[r2SCAN] In-Zn-O in the amorphous phase (In:Zn at. ratio 1:3), O atom (bonded to 4 Zn; 2.96 Å from the defect) at interstitial H (charge -1; as H on metal; nearest metals Zn at 1.7 Å, Zn at 1.8 Å, Zn at 2.5 Å, Zn at 2.6 Å and Zn at 3.0 Å) (remark: not checked against measurements; a learned potential made the glass; usually not the lowest form at this charge; includes a lasting rearrangement of the glass; without the cell's charged background, about 0.2 eV higher per unit of positive charge; with the core hole its sign may differ): initial-state O 1s binding-energy shift (relative to its element's mean in the defect-free film) = -0.12 eV, initial-state O 1s binding-energy shift (relative to the same atom without the defect) = 0.07 eV
[r2SCAN] a-InGaZnO4 at a low density of 5.24 g/cm³, O atom (bonded to 1 In and 3 Zn; 3.34 Å from the defect) at an O vacancy holding one H (charge +1; as H on metal; the missing O was bonded to 2 Ga and 1 Zn; nearest metals Ga at 1.8 Å, Ga at 1.9 Å, Zn at 2.6 Å, Zn at 3.0 Å and Zn at 3.2 Å) (remark: not checked against measurements; a learned potential made the glass; without the cell's charged background, about 0.2 eV higher per unit of positive charge; with the core hole its sign may differ): initial-state O 1s binding-energy shift (relative to its element's mean in the defect-free film) = -0.23 eV, initial-state O 1s binding-energy shift (relative to the same atom without the defect) = 0.07 eV
[r2SCAN] In-Ga-Zn oxide (amorphous, 2:2:1 metal atomic ratio), O atom (bonded to 2 Ga and 1 Zn; 2.70 Å from the defect) at interstitial H (charge -1; as a hydroxyl; nearest metals Zn at 2.4 Å, Ga at 2.5 Å, In at 2.5 Å, In at 3.0 Å and Ga at 3.2 Å) (remark: not checked against measurements; a learned potential made the glass; it may ionize in a larger cell; metals trap two of the electrons, and in HSE06 such forms are almost never as stable as charge +1; without the cell's charged background, about 0.2 eV higher per unit of positive charge; with the core hole its sign may differ): initial-state O 1s binding-energy shift (relative to its element's mean in the defect-free film) = -0.21 eV, initial-state O 1s binding-energy shift (relative to the same atom without the defect) = -0.25 eV
[r2SCAN] In-Ga-Zn oxide (amorphous, 1:4:1 metal atomic ratio), O atom (bonded to 2 In and 2 Ga; 3.11 Å from the defect) at an O vacancy (charge +2; the missing O was bonded to 2 In and 1 Ga; nearest metals Ga at 2.2 Å, In at 2.5 Å, In at 2.6 Å, Ga at 3.1 Å and In at 3.4 Å) (remark: not checked against measurements; a learned potential made the glass; without the cell's charged background, about 0.2 eV higher per unit of positive charge; with the core hole its sign may differ): initial-state O 1s binding-energy shift (relative to its element's mean in the defect-free film) = 0.80 eV, initial-state O 1s binding-energy shift (relative to the same atom without the defect) = 0.23 eV
[r2SCAN] In-Ga-O in the amorphous phase (In:Ga at. ratio 1:1), O atom (bonded to 1 In and 2 Ga; 3.67 Å from the defect) at an O vacancy (charge 0; the missing O was bonded to 1 In and 2 Ga; nearest metals Ga at 1.6 Å, In at 1.6 Å, Ga at 2.7 Å, Ga at 3.0 Å and In at 3.2 Å) (remark: not checked against measurements; a learned potential made the glass; with the core hole its sign may differ): initial-state O 1s binding-energy shift (relative to its element's mean in the defect-free film) = 0.10 eV, initial-state O 1s binding-energy shift (relative to the same atom without the defect) = 0.02 eV
[r2SCAN] In-Ga-Zn oxide (amorphous, 5:1:6 metal atomic ratio), O atom (bonded to 2 In and 1 Zn; 2.70 Å from the defect) at interstitial H (charge +1; as a hydroxyl; nearest metals In at 2.6 Å, In at 2.6 Å, In at 2.7 Å, In at 2.8 Å and Zn at 3.5 Å) (remark: not checked against measurements; a learned potential made the glass; includes a lasting rearrangement of the glass; without the cell's charged background, about 0.2 eV higher per unit of positive charge; with the core hole its sign may differ): initial-state O 1s binding-energy shift (relative to its element's mean in the defect-free film) = -0.05 eV, initial-state O 1s binding-energy shift (relative to the same atom without the defect) = 0.08 eV
[r2SCAN] In-Ga-Zn oxide (amorphous, 2:1:2 metal atomic ratio), O atom (bonded to 2 In and 1 Ga; 3.63 Å from the defect) at interstitial H (charge +1; as a hydroxyl; nearest metals Zn at 2.5 Å, Zn at 2.6 Å, In at 2.8 Å, Zn at 2.9 Å and Zn at 3.0 Å) (remark: not checked against measurements; a learned potential made the glass; without the cell's charged background, about 0.2 eV higher per unit of positive charge; with the core hole its sign may differ): initial-state O 1s binding-energy shift (relative to its element's mean in the defect-free film) = 0.05 eV, initial-state O 1s binding-energy shift (relative to the same atom without the defect) = 0.11 eV
[r2SCAN] In-Ga-Zn oxide (amorphous, 3:1:1 metal atomic ratio), O atom (bonded to 2 In and 1 Zn; 2.57 Å from the defect) at interstitial H (charge -1; as H on metal; nearest metals In at 1.8 Å, Zn at 1.9 Å, Ga at 2.7 Å, In at 2.9 Å and In at 3.3 Å) (remark: not checked against measurements; a learned potential made the glass; usually not the lowest form at this charge; without the cell's charged background, about 0.2 eV higher per unit of positive charge; with the core hole its sign may differ): initial-state O 1s binding-energy shift (relative to its element's mean in the defect-free film) = -0.42 eV, initial-state O 1s binding-energy shift (relative to the same atom without the defect) = -0.12 eV
[r2SCAN] In-Ga-Zn oxide (amorphous, 5:1:3 metal atomic ratio), O atom (bonded to 2 In and 1 Ga; 2.54 Å from the defect) at an O vacancy (charge +2; the missing O was bonded to 3 In; nearest metals In at 2.1 Å, In at 2.4 Å, In at 2.5 Å, Ga at 3.1 Å and Zn at 3.5 Å) (remark: not checked against measurements; a learned potential made the glass; without the cell's charged background, about 0.2 eV higher per unit of positive charge; with the core hole its sign may differ): initial-state O 1s binding-energy shift (relative to its element's mean in the defect-free film) = 0.02 eV, initial-state O 1s binding-energy shift (relative to the same atom without the defect) = 0.38 eV
[r2SCAN] In-Ga-Zn oxide (amorphous, 2:1:1 metal atomic ratio), O atom (bonded to 2 In and 1 Ga; 3.89 Å from the defect) at interstitial H (charge -1; as a hydroxyl; nearest metals In at 2.5 Å, In at 2.7 Å, Zn at 2.8 Å, Zn at 2.8 Å and In at 2.9 Å) (remark: not checked against measurements; a learned potential made the glass; the structure isn't a minimum in HSE06; metals trap two of the electrons, and in HSE06 such forms are almost never as stable as charge +1; includes a lasting rearrangement of the glass; without the cell's charged background, about 0.2 eV higher per unit of positive charge; with the core hole its sign may differ): initial-state O 1s binding-energy shift (relative to its element's mean in the defect-free film) = -0.01 eV, initial-state O 1s binding-energy shift (relative to the same atom without the defect) = 0.18 eV
[r2SCAN] In-Ga-O in the amorphous phase (In:Ga at. ratio 1:5), O atom (bonded to 3 Ga; 3.47 Å from the defect) at interstitial H (charge -1; as H on metal; nearest metals Ga at 1.6 Å, Ga at 2.6 Å, Ga at 3.1 Å, Ga at 3.2 Å and Ga at 3.3 Å) (remark: not checked against measurements; a learned potential made the glass; usually not the lowest form at this charge; without the cell's charged background, about 0.2 eV higher per unit of positive charge; with the core hole its sign may differ): initial-state O 1s binding-energy shift (relative to its element's mean in the defect-free film) = -0.67 eV, initial-state O 1s binding-energy shift (relative to the same atom without the defect) = -0.12 eV
[r2SCAN] Ga-Zn-O in the amorphous phase (Ga:Zn at. ratio 1:2), O atom (bonded to 4 Zn; 3.39 Å from the defect) at an O vacancy (charge 0; the missing O was bonded to 1 Ga and 2 Zn; nearest metals Ga at 1.5 Å, Zn at 1.6 Å, Zn at 2.0 Å, Ga at 3.1 Å and Zn at 3.6 Å) (remark: not checked against measurements; a learned potential made the glass; with the core hole its sign may differ): initial-state O 1s binding-energy shift (relative to its element's mean in the defect-free film) = -0.29 eV, initial-state O 1s binding-energy shift (relative to the same atom without the defect) = 0.15 eV
[r2SCAN] amorphous Ga-Zn oxide (Ga:Zn = 5:1), O atom (of a hydroxyl; neighbours Ga at 2.08 Å (which has 5 O), Ga at 2.10 Å (5 O), Ga at 2.14 Å (5 O); H at 0.970 Å; 0.97 Å from the defect) at interstitial H (charge +1; as a hydroxyl; nearest metals Ga at 2.5 Å, Ga at 2.5 Å, Zn at 2.5 Å, Zn at 2.5 Å and Ga at 2.6 Å) (remark: not checked against measurements; a learned potential made the glass; includes a lasting rearrangement of the glass; without the cell's charged background, about 0.2 eV higher per unit of positive charge; with the core hole its sign may differ): initial-state O 1s binding-energy shift (relative to its element's mean in the defect-free film) = 1.11 eV, initial-state O 1s binding-energy shift (relative to the same atom without the defect) = 1.01 eV
[r2SCAN] Ga2O3 with an amorphous structure, O atom (bonded to 3 Ga; 3.82 Å from the defect) at interstitial H (charge +1; as a hydroxyl; nearest metals Ga at 2.3 Å, Ga at 2.4 Å, Ga at 2.5 Å, Ga at 2.7 Å and Ga at 3.1 Å) (remark: not checked against measurements; a learned potential made the glass; without the cell's charged background, about 0.2 eV higher per unit of positive charge; with the core hole its sign may differ): initial-state O 1s binding-energy shift (relative to its element's mean in the defect-free film) = -0.19 eV, initial-state O 1s binding-energy shift (relative to the same atom without the defect) = 0.06 eV
[r2SCAN] amorphous In-Ga oxide (In:Ga = 2:1), O atom (bonded to 3 In and 1 Ga; 2.47 Å from the defect) at an O vacancy holding one H (charge -1; as H on metal; the missing O was bonded to 2 In and 1 Ga; nearest metals In at 1.4 Å, In at 1.9 Å, Ga at 2.2 Å, In at 3.4 Å and In at 3.4 Å) (remark: not checked against measurements; a learned potential made the glass; metals trap two of the electrons, and in HSE06 such forms are almost never as stable as charge +1; without the cell's charged background, about 0.2 eV higher per unit of positive charge; with the core hole its sign may differ): initial-state O 1s binding-energy shift (relative to its element's mean in the defect-free film) = 0.29 eV, initial-state O 1s binding-energy shift (relative to the same atom without the defect) = 0.19 eV
[r2SCAN] amorphous In-Ga oxide (In:Ga = 1:2), O atom (bonded to 1 In and 2 Ga; 2.47 Å from the defect) at interstitial H (charge -1; as H on metal; nearest metals In at 1.9 Å, In at 1.9 Å, Ga at 2.7 Å, Ga at 2.8 Å and Ga at 3.3 Å) (remark: not checked against measurements; a learned potential made the glass; usually not the lowest form at this charge; without the cell's charged background, about 0.2 eV higher per unit of positive charge; with the core hole its sign may differ): initial-state O 1s binding-energy shift (relative to its element's mean in the defect-free film) = 0.13 eV, initial-state O 1s binding-energy shift (relative to the same atom without the defect) = -0.29 eV